crystal & symmetry & system & functional & hole effective mass (harmonic mean over directions) [mₑ] \\
\hline
AlInSe3 & R3m & two-dimensional structure, 2L & TASK & 0.486 \\
In2Zn2O5 & R3m & - & r²SCAN+D3(BJ)-ATM & 1.930 \\
As4S3Te3 & Cm & - & LDA & 0.311 \\
Tl2O & R-3m & sheet, 1 layer & r²SCAN+rVV10 & 0.264 \\